DFT results

DFT-r2SCAN predicts that a Zn atom (bonded to 5 O; to 4 O without the defect; 3.47 Å from the defect) at an O vacancy holding one H (charge +1; as H on metal; the missing O was bonded to 1 In and 2 Ga; nearest metals Ga at 1.8 Å, Ga at 2.0 Å, In at 2.5 Å, In at 3.2 Å and Zn at 3.2 Å) in a-InGaZnO₄ (cooling rate 270 K/ps) (remark: such values missed their lab check; a learned potential made the glass; includes a lasting rearrangement of the glass) has a ⁶⁷Zn quadrupolar coupling constant C_Q of -17.5 MHz and a quadrupole asymmetry parameter η of 0.89.